crystal & symmetry & functional & E$_g$ of the adopted band structure in HSE06 with spin-orbit interaction [eV] \\
\hline
Bi$_2$CaSe$_4$ & R-3m, no. 166 & r²SCAN's bands fitted to HSE06's (with spin-orbit coupling) & 0.43 \\
Al$_2$Te$_2$Se & Imm2, no. 44 & r²SCAN's bands fitted to HSE06's (with spin-orbit coupling) & 2.58 \\